DFT-r2SCAN predicts that GaMgLi2 (space group F-43m) has an ω_log (r2SCAN) of 17.3 meV, a clean-limit London penetration depth (r2SCAN) of 36 nm, a clean-limit coherence length (r2SCAN) of 8309 nm and an electron–phonon coupling constant times mean square phonon energy in r2SCAN of 221 meV².
r2SCAN+rVV10 predicts that GaSiAsS (space group P-6m2) has a net spin moment of 0.00 μ_B/atom.
r2SCAN+rVV10 gives Pt2B (space group P63/mmc) a density ρ of 17.55 g/cm³, a cohesion energy of 6.37 eV atom⁻¹ and a N(E_F) of 0.608 per eV per atom.
r2SCAN+rVV10 predicts that KB2F7 (space group P1) has a static ε_r of 4.8.